Calculated properties

formula & case & theory & remark & largest surface-ward force on the departing fragment [eV/Å] & fragment rise at F_max [Å] \\
\hline
Si(111), with one H on each top Si atom, then modified (added HF: 3.5 per nm²) & recoil ejection of F from the surface, kick along the outward normal to the F atom, which has 1 F-Si bond to the surface and lies 0.28 Å below the highest atom, 1.15 nm² cell at 0 K, one trajectory after a recoil of 4.66 eV, the departing fragment being the kicked atoms with any ligands that hung on them, less any that have broken away & r2SCAN molecular dynamics & may be off, as the trajectory didn't conserve energy well & 4.21 & 1.25 \\
originally bare monoclinic HfO2(-111) on which O has been replaced by 2 Cl at 0.8 per nm² & recoil ejection of HfCl2 from the surface, kick along the outward normal to the group HfCl2 as a whole with ligands that it shared with its neighbours, which has 5 Hf-O and 3 Cl-Hf bonds to the surface and whose Hf lies 1.77 Å below the highest atom, 1.31 nm² cell at 0 K, one trajectory after a recoil of 17.1 eV, the departing fragment being the kicked atoms with any ligands that hung on them, less any that have broken away & r2SCAN molecular dynamics & may be off, as the trajectory didn't conserve energy well & 7.08 & 0.80 \\
hydroxylated anatase TiO2(001), with 4.7 terminal OH per nm² & recoil ejection of Ti(OH) from the surface, kick along the outward normal to the group Ti(OH) as a whole, which has 4 Ti-O bonds to the surface and whose Ti lies 2.25 Å below the highest atom, 1.28 nm² cell at 0 K, one trajectory after a recoil of 16.73 eV, the departing fragment being the kicked atoms with any ligands that hung on them, less any that have broken away & r2SCAN molecular dynamics & - & 7.17 & 1.67 \\
initially clean Mo(110) with 1.2 N atoms added per nm² & recoil ejection of MoN from the surface, kick along the outward normal to the group MoN as a whole with ligands that it shared with its neighbours, which has 10 Mo-Mo and 3 N-Mo bonds to the surface and whose Mo lies 1.10 Å below the highest atom, 0.84 nm² cell at 0 K, one trajectory after a recoil of 9.319 eV, the departing fragment being the kicked atoms with any ligands that hung on them, less any that have broken away & r2SCAN molecular dynamics & - & 6.33 & 0.63 \\